Calculated properties

Formula; Space group; System; Method; Surface energy [J/m2]
Ir3B2; R-3c, #167; (11-23) face; r2SCAN; 1.88
alpha-SnSe; Pnma; (210) surface; r2SCAN+rVV10; 0.34
BeZn2SnP2Te2; P-4m2, #115; (114) face; r2SCAN+rVV10; 0.71
BeCdZn2P4; P21, #4; (100) face; r2SCAN; 0.64
ordered Cd0.25Zn0.75Se; P21, #4; (001) face; r2SCAN+rVV10; 0.50
Pd2AgSi3Sb2P6; I-42m, #121; (312) face; PBEsol; 0.92
Zn2BeTe3; Cmc21, #36; (100) face; r2SCAN; 0.30
ordered In0.5Ga0.5S; P2/m, #10; (011) face; r2SCAN+rVV10; 0.73